Computed values

BiZn2Mn2GaTe4 (space group R3m) by HSE06 => calculated band gap 0.72 eV
LiAgMgSiS4 (space group Pc) by r2SCANh => calculated band gap 3.85 eV
CrI2 (space group I41/amd) by HSE06 => calculated band gap 2.36 eV
AuV3O6 (space group P21/c) by r2SCAN+U => calculated band gap 0.00 eV
Zn5CoMo12Si3O48 (space group I-4) by r2SCAN+U => calculated band gap 3.41 eV
B8 BaO by an optimally tuned hybrid with spin-orbit coupling => calculated band gap 4.39 eV [experiment: BaO (rocksalt, Fm-3m): band gap = 4.0 eV]
TeSeO (space group R-3m) by r2SCAN+rVV10 => calculated band gap 1.18 eV
MnZrGeN3 (space group Pm) by r2SCAN => calculated band gap 0.00 eV
Sn7NbS12 (space group Pm) by r2SCAN => calculated band gap 0.00 eV
In2Te5(I) by HSE06 => calculated band gap 1.33 eV
Rb6As2TeSe3S4 (space group Cm) by HSE06 => calculated band gap 2.42 eV
NbNi3P3 (space group P21/m) by r2SCAN+rVV10 => calculated band gap 0.00 eV
CrIr2Ag (space group P63/mmc) by r2SCAN => calculated band gap 0.00 eV
Cu6Sn (space group P312) by r2SCAN => calculated band gap 0.00 eV
Mn10C2N3 (space group I41md) by r2SCAN+rVV10 => calculated band gap 0.00 eV
CaSc2Ni (space group Cmcm) by r2SCAN => calculated band gap 0.00 eV